Calculated properties

non-crystalline In-Zn oxide of metal composition In:Zn = 1:1, O atom (of those within 4 Å) whose 1s level changes most at interstitial H (charge -1) by HSE06 ΔSCF on r2SCAN geometries (remark: not checked against measurements; a learned potential made the glass; without the cell's charged background, about 0.2 eV higher per unit of positive charge; some sites may ionize in a larger cell; some sites aren't minima in HSE06; some sites include a lasting rearrangement of the glass; most sites probably have a lower form) -> core-level O 1s binding-energy shift (relative to its element's mean in the defect-free film, mean over the 7 sites where it's bonded to 1 In and 3 Zn) -0.09 eV